First-principles data

Q: What does PET-MAD-S 1.6 (machine-learned potential) give for Sn3TiS8 (space group R-3m) (uniaxially strained by +2% along [11-20])?
A: The energy relative to the unstrained cell is 1.908 meV/atom and the uniaxial stress, positive in tension is 1.310 GPa.

Q: What does MACE-MPA-0 (machine-learned potential) give for Eu3O2S (space group P-3m1)?
A: The lowest optical phonon at the zone centre (negative if imaginary) is 63.25 cm⁻¹.

Task: estimate the DFT (PBEsol) result for Ge3Si3N8 (space group R-3m) (uniaxially strained by +2.4% along [1-100]).
Answer: mean transverse strain -0.405 %

Q: What does revPBE give for a two-dimensional structure of cupric oxide (CuO)?
A: The work function is 4.74 eV.